First-principles data

ordered Zn0.5Hg0.5O (C2/c) was studied in SevenNet-0 (machine-learned potential), where its ΔE_f equals -0.78 eV atom⁻¹.